Q: What does r2SCAN+rVV10 on r2SCAN geometries give for one impact of a neutral 50 eV Ar atom on (100)-oriented silicon with 13.5 × 10¹⁴ fluorine atoms/cm² added to its bare p(2×2) asymmetric-dimer surface (incident at 75° from the normal, on a line that passes 1.42 Å from F 0.9 Å above the top and 1.69 Å from F 0.3 Å above the top, slab at 0 K, at the moment of the greatest force on the projectile) (remark: not checked against measurements; one trajectory, not a mean)?
A: The potential energy U, with U = 0 for the slab at rest and the projectile infinitely far away is 4.06 eV.

Task: estimate the r2SCAN+rVV10 on r2SCAN geometries result for one impact of a neutral 4 eV Xe atom on adsorbate-free Pt(111) (angle to normal: 45°, impact parameters: 1.61 Å and 1.20 Å (two top-layer Pt atoms), slab temperature: 0 K, time: at max. force on projectile) (remark: not checked against measurements; one trajectory, not a mean).
Answer: potential energy U, with U = 0 for the slab at rest and the projectile infinitely far away 0.89 eV

Q: What does r2SCAN+rVV10 on r2SCAN geometries give for one impact of a neutral 25 eV He atom on adsorbate-free W(100) (incident along the normal, on a line that passes 1.27 Å from W at the top and 1.01 Å from W 1.5 Å below the top, slab at 0 K, at the moment of the greatest force on the projectile) (remark: not checked against measurements; one trajectory, not a mean)?
A: The potential energy U, with U = 0 for the slab at rest and the projectile infinitely far away is 23.78 eV.

Task: estimate the RPBE on r2SCAN geometries result for one impact of a neutral 5 eV H atom on amorphous SiO2 slab bearing 1.4 free OH groups per square nanometer (incident along the normal, on a line that passes 0.34 Å from O 0.6 Å below the top and 1.46 Å from Si 1.2 Å below the top, slab at 0 K, at the moment of the greatest force on the projectile) (remark: not checked against measurements; one trajectory, not a mean; a learned potential made the glass).
Answer: potential energy U, with U = 0 for the slab at rest and the projectile infinitely far away 3.88 eV

Task: estimate the RPBE on r2SCAN geometries result for one impact of a neutral 14 eV Ar atom on (0001) surface of graphite (angle to normal: 60°, impact parameters: 1.74 Å and 1.03 Å (two top-layer C atoms), slab temperature: 0 K, time: at max. force on projectile) (remark: not checked against measurements; one trajectory, not a mean).
Answer: potential energy U, with U = 0 for the slab at rest and the projectile infinitely far away 2.81 eV

Q: What does PBEsol on r2SCAN geometries give for one impact of a neutral 50 eV Ar atom on bare Cu(111) (incident along the normal, on a line that passes 0.71 Å from Cu at the top and 1.90 Å from Cu at the top, slab at 0 K, at the moment of the greatest force on the projectile) (remark: not checked against measurements; one trajectory, not a mean)?
A: The potential energy U, with U = 0 for the slab at rest and the projectile infinitely far away is 23.02 eV.

Task: estimate the r2SCAN result for one impact of a neutral 5 eV O atom on pristine (-111) facet of m-HfO2 (incident along the normal, aimed at a point 0.1 Å from the highest Hf atom, on a line that passes 1.69 Å from O at the top and 0.10 Å from Hf 0.9 Å below the top, slab at 0 K, at the moment of the greatest force on the projectile) (remark: not checked against measurements; one trajectory, not a mean).
Answer: potential energy U, with U = 0 for the slab at rest and the projectile infinitely far away 3.96 eV